Calculated properties

KLaZnS3 in Pnma was studied in r2SCAN+SOC, where its valence spin splitting equals 0.00 meV, its valence spin splitting coefficient α equals 0.00 eV Å, its conduction spin splitting equals 0.00 meV and its conduction spin splitting coefficient α equals 0.00 eV Å. Ta₁₁Fe₂Se₈ in Pnnm was studied in HSE06, where its calculated band gap equals 0.0 eV. CrAl₂InSe₆ in C2/c was studied in r2SCAN, where its bulk over shear modulus equals 2.04, its longitudinal sound speed equals 4.62 km/s, its transverse sound speed equals 2.52 km/s, its mean sound speed equals 2.81 km/s, its Debye temperature equals 291 K and its minimum lattice thermal conductivity equals 0.65 W/(m K). Within r2SCAN+U, PuCaKF₆ in P3̄1c is found to have a sizes of spin moments (with spin-orbit coupling, Pu) of 4.24 μB and a net spin moment (with spin-orbit coupling) of 4.86 μB per formula unit. Within r2SCAN+rVV10, NH₄GaF₄ in I4/mcm is found to have a hole mass (in the ab plane) of 6.8 m_e and a hole mass (along c) of 6.1 m_e. Ga₃Pd₂RhMg₃ in P6̄2m was studied in r2SCAN (remark: metallic, and in good metals electrons carry most of the heat), where its bulk over shear modulus equals 2.70, its longitudinal sound speed equals 4.70 km/s, its transverse sound speed equals 2.34 km/s, its mean sound speed equals 2.63 km/s, its Debye temperature equals 310 K and its minimum lattice thermal conductivity equals 0.82 W/(m K). Within r2SCAN+rVV10, Ti₂HfS₆ in P3̄1m is found to have an electron density of states mass of 2.1 m_e, an effective density of conduction states at 300 K of 7.7e+19 per cm³, a distance to the next conduction band of 0.22 eV, a hole mass of 0.56 m_e, a hole density of states mass of 2.9 m_e and an effective density of valence states at 300 K of 1.2e+20 per cm³. Within r2SCAN, Cr₂CaP₂ in I4/mmm is found to have a shear modulus of 36.2 GPa, a Young's modulus of 91.6 GPa, a Poisson ratio of 0.27, a density of 3.95 g/cm³, a hydrostatic bulk modulus of 63.7 GPa and a universal anisotropy index of 0.47.